Calculated properties

1. TlTaF<sub>6</sub> (R-3m), (11-20) face, 3.9-Å-thick slab: hybrid DFT (HSE06) EA 2.91 eV
2. Np2Ni2In (P4/mbm), (100) surface, 3.5 Å film: vdW-DF2 (remark: not the ground state) theoretical bandgap energy 0.00 eV
3. BaSnO3 (R-3), (11-20) surface, 11.4 Å film: hybrid DFT (HSE06) theoretical bandgap energy 4.15 eV; vs measured: BaSnO3 (cubic): band gap = 2.95 eV (single crystal, indirect, undoped, optical absorption)
4. AuInSb (F-43m), neutral Sb<sub>Au</sub>, vs. pure elements, 48 atoms/cell: OFR2 (remark: doubtful: it includes the strain energy of another functional's geometry) defect formation energy 0.67 eV